compound & symmetry & case & method & remark & principal ²⁹Si hyperfine value (smallest in size) [MHz] & principal ²⁹Si hyperfine value (middle in size) [MHz] & principal ²⁹Si hyperfine value (largest in size) [MHz] \\
\hline
4H-SiC & P63mc & Cl on C's site next to vanadium (V, which isn't a vacancy) on Si's site, 4H polytype, charge 0, spin 1, on the quasi-cubic site of C and the quasi-cubic site of Si, about Cs symmetry, nucleus: Si with 4 C at 1.84 to 1.90 Å, 3.17 Å from the atom with the most spin, mean of 2 alike & HSE06 & the isotropic part lacks core polarization & -5.49 & -6.02 & -7.56 \\
Si (silicon) & - & sulfur–arsenic defect pair (S_Si–As_Si), charge 0, spin 1/2, about Cs symmetry, nucleus: Si with 1 S at 2.28 Å and 3 Si at 2.33 to 2.36 Å, 3.95 Å from the atom with the most spin & HSE06 & the cell is far too small for this state; the isotropic part lacks core polarization & -15.4 & -15.8 & -38.9 \\
zircon-type hafnium silicate & - & phosphorus–phosphorus defect pair (P_Si–P_Si), charge -1, spin 1/2, about C1 symmetry, nucleus: Si with 4 O at 1.61 to 1.63 Å, 5.48 Å from the atom with the most spin & HSE06 & this charge is never the stable one; the isotropic part lacks core polarization & -1.97 & -2.05 & -2.66 \\
β-silicon nitride & P6₃/m & magnesium–boron defect pair (Mg_Si–B_Si), charge -2, spin 1/2, about Cs symmetry, nucleus: Si with 4 N at 1.72 to 1.74 Å, 3.36 Å from the atom with the most spin, mean of 2 alike & HSE06 & the isotropic part lacks core polarization & 0.88 & 2.29 & 2.37 \\
monoclinic ZrO2 & P21/c & Ga on Zr's site next to Si on Zr's site, charge 0, spin 1/2, about C1 symmetry, nucleus: Si with 4 O at 1.64 to 1.66 Å, part of the defect, 2.88 Å from the atom with the most spin & HSE06 & a lower, rearranged state exists; the isotropic part lacks core polarization & 17.3 & 18.7 & 19.6 \\
ferroelectric orthorhombic hafnia & - & tantalum–silicon defect pair (Ta_Hf–Si_Hf), charge -2, spin 1/2, about C1 symmetry, nucleus: Si with 3 O at 1.75 to 1.83 Å, part of the defect, 3.6 Å from the atom with the most spin & HSE06 & the electron may be partly the host's own; the isotropic part lacks core polarization & 3.49 & 4.11 & 4.62 \\